Simulation summary

When a Ga atom (bonded to 4 O at 1.83 to 1.90 Å) in underdense amorphous InGaZnO4 of density 5.53 g/cm³ (defect-free, quenched sample 8) is calculated with HSE06 on r2SCAN geometries (remark: such values missed their lab check; a learned potential made the glass), the C_Q(⁷¹Ga) is -24.5 MHz.